First-principles data

Q: What does TASK give for near-interface N_O in an a-SiO₂/a-InGaZnO₄ stack (5.5 Å deep in the a-SiO₂ layer measured from interface 1, bonded to 2 Si) (remark: one site in one model; a metastable level in HSE06; the same calculation in HSE06 missed its lab check)?
A: The transition level above valence band of amorphous InGaZnO4 (+1/0) is 0.10 eV.